acidic Ge–Se hydrolysis (cluster: GeH$_{2}$(OH)-SeGeH$_{3}$, model for: GeSe, etchant: aq. H$_{3}$O⁺), 3 further explicit waters, etchant at 1 mol/L, associative path / ωB97M-V/SMD//B3LYP-D4 (remark: this method missed its lab check; probably too high, as the hydronium must stay beside the bond) / electronic energy of the reactant complex relative to the separated reactants -42.5 kJ/mol / electronic energy of the first transition state relative to the separated reactants (4 H transfers) 36.5 kJ/mol / electronic energy of the first intermediate relative to the separated reactants (with the bond whole) 37.9 kJ/mol / electronic energy of the second intermediate relative to the separated reactants (adduct) 14.5 kJ/mol / electronic energy of the third transition state relative to the separated reactants (Ge-Se breaks and H transfer) 15.0 kJ/mol / electronic energy of the product complex relative to the separated reactants -6.5 kJ/mol
monoclinic ZrO$_{2}$, complex of Nb replacing Zr and Cl replacing O, charge +1, spin 1/2, on the O site with 3 Zr at a mean 2.09 Å, about C1 symmetry, nucleus: Zr with 7 O at 2.05 to 2.26 Å, 3.48 Å from the atom with the most spin / r2SCAN on HSE06 geometries (remark: not checked against measurements) / quadrupole coupling eQVzz/h of ⁹¹Zr -21.9 MHz
single Hf adatom at a close-packed step of Rh(100) / transition-state theory on r2SCAN+rVV10 with PBEsol's prefactor (remark: this method missed its lab check on barriers; the program warned about an electronic state; the slab's magnetism may be an artefact) / rate per path of descending the step by a hop (25 °C) 2.7e-18 s⁻¹ / rate per path of descending the step by a hop (100 °C) 2.7e-12 s⁻¹ / rate per path of descending the step by a hop (250 °C) 1.8e-05 s⁻¹ / rate per path of descending the step by a hop (400 °C) 0.11 s⁻¹
rutile TiO$_{2}$, Mn replacing Ti, charge 0, spin 3/2, about D2h symmetry, nucleus: Ti with 6 O at 1.92 to 2.00 Å, 3.56 Å from the atom with the most spin, mean of 4 alike / r2SCAN on HSE06 geometries (remark: not checked against measurements) / quadrupole coupling eQVzz/h of ⁴⁷Ti -20.2 MHz
cubic Y2O3 (space group Ia-3), N on O's site, net spin 1 μB at charge +4 and 2 μB at charge +3, in a metastable form at charge +3 / DFT-r2SCAN (remark: it has rearranged away from the named sites; one charge is never the lowest (negative U); a lower electronic state was found; the host also self-traps holes; such barriers missed their lab check, and real ones can be far lower) / classical capture barrier from the configuration-coordinate curves (hole capture at charge +3) 0.34 eV / Marcus capture barrier (hole capture at charge +3) 0.29 eV
a-InGaZnO (In:Ga:Zn = 2:3:1), O atom (bonded to 2 Ga and 2 Zn; to 1 Ga and 2 Zn without the defect; 2.87 Å from the defect) at an O vacancy with one H 2.9 Å away (charge -1; as H on metal; the missing O was bonded to 2 In and 2 Ga; the metals nearest to the vacant site are Zn at 0.9 Å, In at 2.2 Å, In at 2.4 Å, Ga at 2.6 Å and Zn at 3.4 Å) / DFT-r2SCAN (remark: such values missed their lab check; a learned potential made the glass; metals trap two of the electrons, and in HSE06 such forms are almost never as stable as charge +1) / quadrupole coupling C_Q of ¹⁷O -3.61 MHz / field-gradient asymmetry η 0.50
interstitial O atom close to the interface of amorphous HfO$_{2}$ with single-layer WSe$_{2}$, 0.2 Å into the monolayer WSe2 from interface 1, bonded to 1 Hf + 1 Se at charge 0, bonded to 3 Hf at charge -2 / HSE06+D3(BJ) (remark: one site in one model) / net spin moment (charge state -1) 1 μB / length of the O atom's shortest bond, to Se (charge state -1) 1.856 Å / intrinsic atomic orbital (IAO) charge of the O atom (charge state -1) -0.79 e / largest Hirshfeld spin of one atom, on W (charge state -1) 0.36 μB
HfF4(-111), reaction Hf* + 4 F* + 2 Hhfac(g) → Hf vacancy + HfF2(hfac)2(g) + 2 HF(g) at a top Hf atom (originally bonded to 6 F), 1.78 nm² cell / rev-vdW-DF2//r2SCAN+rVV10 (remark: r2SCAN+rVV10 missed its lab check on which materials etch) / overall reaction energy per atom removed 2.05 eV
adsorbed CHF$_{3}$ on bare Pd(111), coverage 0.95 per nm², intact / r2SCAN+rVV10 / net Bader charge on the adsorbate -0.04 e / work function change on adsorption 0.12 eV
AuAl$_{2}$ (space group Fm$\bar{3}$m), free-standing (110) nanofilm (thickness 2.34 nm), 11 atomic layers, 300 K, current along [1-10], by projection on atomic spheres / DFT-r2SCAN / share of the ballistic conductance (layer 1 from the top, Al/Au) 11.4 % / share of the ballistic conductance (layer 2 from the top, Al/Au) 8.9 % / share of the ballistic conductance (layer 3 from the top, Al/Au) 8.8 % / share of the ballistic conductance (layer 4 from the top, Al/Au) 8.2 % / share of the ballistic conductance (layer 5 from the top, Al/Au) 8.4 % / share of the ballistic conductance (layer 6 from the top, Al/Au) 8.5 %
the aqueous cleavage of the Ge-O bond of Ge(OH)3-OSiH3 (a cluster model of SiGe's oxide) by F⁻, 1 further explicit water, etchant at 1 mol/L, associative path / LC-ωPBE-D3(BJ)/SMD//B3LYP-D4 (remark: this method missed its lab check; with so few waters the barrier may be far off) / Gibbs energy barrier at 25 °C (largest rise from the reactants or any minimum reached first) 61.2 kJ/mol / log10 of the Eyring rate per bond in s⁻¹ (25 °C, 1 mol/L of etchant) 2.1
cubic zinc-blende Zn$_{0.67}$Mg$_{0.33}$O with Si substituted on 2.08% of the cation sites and 2.08% of the cation sites left vacant for charge compensation, stress-free, one quasi-random Zn30Mg16SiO48 cell / DFT (LDA) (remark: not checked against measurements) / lattice constant a 4.493 Å
GaP (space group F$\bar{4}$3m), interstitial Cu at the Ga-core 90° Lomer dislocation, Burgers vector 1/2⟨110⟩, line along ⟨110⟩, glide plane (001), core structure: 5/7 ring, one defect per 15.4 Å of line / HSE06 on r2SCAN geometries (remark: the same calculation in r2SCAN missed its lab check in Si; may be much too strong, as the cell's other dislocations add to the shear; includes the potential of a charged line, which depends on the cell; the crystal between the cell's cores is strongly sheared) / binding energy to the dislocation (positive if they attract, charge +1) 1.00 eV
amorphous In-Ga-Zn oxide (In:Ga:Zn = 4:1:1), In atom (bonded to 5 O and 1 H; to 6 O without the defect; 1.98 Å from the defect) at interstitial H (charge -1; as H on metal; nearest metals Ga at 1.6 Å, In at 2.0 Å, In at 3.1 Å, In at 3.3 Å and In at 3.4 Å) / DFT-r2SCAN (remark: such values missed their lab check, which had only other elements; a learned potential made the glass; usually not the lowest form at this charge; includes a lasting rearrangement of the glass) / quadrupole coupling C_Q of ¹¹⁵In 204 MHz / field-gradient asymmetry η 0.18
wurtzite GaN (space group P63mc), Au on Ga's site, charge -1, spin 1/2, about C3v symmetry, nucleus: Au with 4 N at 2.15 to 2.22 Å, part of the defect and with the most spin / DFT-HSE06 (remark: transition-metal guests' couplings missed their lab check; the orbital term is left out, and may be large) / isotropic ¹⁹⁷Au hyperfine coupling a -116 MHz / axial ¹⁹⁷Au hyperfine coupling b (A∥ = a + 2b) 26.6 MHz
amorphous SiO2 with 4.1 OH per nm², gain peak (mostly the antisymmetric deformation of CH3 bonded to O) in the infrared difference spectrum (after less before, reacting groups only, field normal to the surface, 20 cm-1 line width) of the step O-H* + Si(nPr)(OMe)3 → O-Si(OMe)3* + C3H8, 1.5 nm² cell / r2SCAN+rVV10 (remark: not checked against measurements; one small patch, and a learned potential made the glass; the product may have lower forms) / infrared intensity gained (per cell, as that of one line of the same height) 13 km/mol
zinc-blende SiC, complex of Al replacing Si and Al replacing Si, in its lowest form at each charge / DFT-r2SCAN (remark: not checked against measurements) / relaxation volume (charge -1, Fermi level at the valence band top) 7.3 Å³ / relaxation volume (charge -1, Fermi level at the conduction band bottom) 7.8 Å³ / slope of the formation energy with tensile biaxial strain in the (001) plane (charge -1, Fermi level at the valence band top, minimum over orientations) -165 meV/% / slope of the formation energy with tensile biaxial strain in the (001) plane (charge -1, Fermi level at the valence band top, maximum over orientations) -90 meV/% / slope of the formation energy with tensile strain under uniaxial stress along [110] (charge -1, Fermi level at the valence band top, minimum over orientations) -94 meV/% / slope of the formation energy with tensile strain under uniaxial stress along [110] (charge -1, Fermi level at the valence band top, maximum over orientations) -2 meV/%
bare, distorted (100) surface of cubic TaN, N atom (bonded to 2 C and Hf) of intact adsorbed Hf(NEtMe)4, coverage 0.65 per nm² / r2SCAN ΔSCF on r2SCAN+rVV10 geometries (remark: its lab check passed, but had no case like this; the thin slab distorts; the surface is metastable, as it has a lower form; the slab is probably too thin, so it may be 0.4 eV off) / initial-state part of the N 1s shift (relative to the substrate's own line) -0.97 eV
bromine-modified α-Al$_{2}$O$_{3}$(1$\bar{1}$02) (1.6 O/nm² of the bare surface replaced, each by 2 Br), reaction O(surface) + Br2(g) → 2 Br(surface) + 1/2 O2(g), 1.22 nm² cell / r2SCAN+rVV10 (remark: not checked against measurements; a rebuilt layer, which a real surface needn't reach) / mean reaction energy (from zero up to this coverage) 0.14 eV
a single Zn adatom on TiN(111), with a full layer of O in the places of the next N, unreacted with the surface / RPBE (remark: the same calculation in r2SCAN+rVV10 missed its lab check; an idealized termination) / binding energy against the free atom (positive if bound) 0.01 eV
gaseous SeO2Cl2, name: dichlorodioxoselenium / binary-encounter-Bethe (BEB) theory on G0W0 levels//ωB97X-D3(BJ) (remark: not checked against measurements) / total electron-impact ionization cross section at 15 eV 0.904 Å² / total electron-impact ionization cross section at 20 eV 3.51 Å² / total electron-impact ionization cross section at 30 eV 7.48 Å² / total electron-impact ionization cross section at 50 eV 11.2 Å² / total electron-impact ionization cross section at 70 eV 12.2 Å² / total electron-impact ionization cross section at 100 eV 12.1 Å²
rock salt ZnO with S on 4.17% of the anion sites, stress-free, Zn48O46S2 cell / DFT (LDA) (remark: the same calculation in r2SCAN+rVV10 missed its lab check) / energy relative to the wurtzite phase 252.4 meV per formula unit
fcc Ir symmetric tilt Σ5 (210)/[001] GB with Nb solute, substituting for Ir 2.8 Å from the boundary plane, one solute atom per 0.83 nm² / DFT-r2SCAN (remark: this method missed its lab check) / segregation energy from a substitutional site in bulk Ir (negative if bound) -0.18 eV
the reaction Ni(tmeda)Cl2* + SiCl3* → Ni(tmeda)Cl* + SiCl4* on Ni/Si-terminated NiSi(010) (axes b < a < c), tmeda: tetramethylethylenediamine / rev-vdW-DF2 (remark: this method puts whole depositions too far uphill) / reaction energy (each species adsorbed separately) 0.55 eV
Σ11 (332)[1-10] symmetric tilt grain boundary in rock-salt HfN / DFT-PBEsol (remark: not checked against measurements; may depend on the cell's size) / grain boundary energy 1.958 J/m²
Zn-decorated coherent Ir(111)/Ru(0001) interface, one solute atom per 0.77 nm², matched at 1:1 surface cells, rotated by 0°, Ru strained by 0.5% and 0.5% / DFT-r2SCAN (remark: this method missed its lab check; an idealized interface, with no sites tried inside the Ru; the conductor would break within itself first) / Rice-Wang change in the work of separation per solute atom (negative if embrittling) (solute on the Ru fracture surface) -0.17 eV / change in the work of separation per area (solute on the Ru fracture surface) -0.04 J/m²
arsenic vacancy with 2 added hydrogen atoms near the interface of Al$_{2}$O$_{3}$ on Ga-terminated GaAs(001), 1.7 Å into the GaAs from interface 1, the upper cation-terminated (001) face of GaAs against Al2O3 / DFT-HSE06 (remark: one site in one model; the passivant doesn't stay bonded at the defect; the defect moves or rebonds away from this site; its depth differs with its charge) / net spin moment (charge state +2) 1 μB / largest Hirshfeld spin of one atom, on As (charge state +2) 0.18 μB
amorphous In-Ga-Zn oxide (In:Ga:Zn = 5:1:6), Zn atom (neighbours O at 1.95, 1.97 and 2.04 Å; H at 1.61 Å; nearest metal Zn at 2.80 Å; 1.61 Å from the defect) at an O vacancy holding two H (charge 0; as two H on metals; the missing O was bonded to 1 In and 2 Zn; nearest metals Zn at 1.9 Å, In at 2.1 Å, Zn at 2.1 Å, Zn at 2.8 Å and Zn at 3.0 Å) / HSE06 ΔSCF on r2SCAN geometries (remark: not checked against measurements; a learned potential made the glass; includes a lasting rearrangement of the glass) / core-level Zn 2p binding-energy shift (relative to its element's mean in the defect-free film) 0.15 eV
the gas-phase protolysis Ti(N(CH3)2)2Cl2 + HI → Ti(N(CH3)2)Cl2I + HN(CH3)2 / PW6B95-D3(BJ)//ωB97X-D3(BJ) (remark: the same calculation in ωB97M-V missed its lab check on transition metals' reaction enthalpies) / reaction enthalpy at 298 K -44.2 kJ/mol
NbB2 (space group P6/mmm), Al migration by the vacancy mechanism, on Nb's site, paired with a vacancy of Nb / DFT-r2SCAN / Bader charge of Al (at the transition state) 2.24 e / magnetic moment of Al (at the transition state) 0 μB / relaxation volume (at the transition state) 1.1 Å³ / shortest Al-B distance (at the transition state) 2.22 Å / shortest Al-Nb distance (at the transition state) 2.48 Å
a-InGaZnO (In:Ga:Zn = 1:4:1), Ga atom (bonded to 4 O at 1.79 to 2.00 Å), defect-free, quenched sample 3 / DFT-r2SCAN (remark: such values missed their lab check; a learned potential made the glass) / quadrupole coupling C_Q of ⁷¹Ga 28.2 MHz / field-gradient asymmetry η 0.23
grain-boundary Ge in fcc Cu (Σ17 symmetric tilt, (410) plane, [001] axis), one solute atom per 0.79 nm² / DFT-r2SCAN (remark: not checked against measurements) / free-surface segregation energy from a substitutional site in bulk Cu (negative if bound) (solute left where the cleavage finds it) -0.87 eV